GGA-PBE run on TaMoN2 (P-3m1) (remark: without LO-TO splitting) finished: top zone-centre optical mode = 569 1/cm